3R-silver gallate; r2SCAN+D4 (remark: doubtful); harmonic average of the effective mass of holes over crystal directions 0.718 m_0
KAlSb (C2/m); DFT (PBEsol); harmonic average of the effective mass of holes over crystal directions 0.428 m_0
ZnGePSb (Cc); MS0; harmonic average of the effective mass of holes over crystal directions 0.129 m_0
Ca₂MoSeO₈ (I4̄), 1:1 superlattice; SG4 (remark: doubtful); harmonic average of the effective mass of holes over crystal directions 4.472 m_0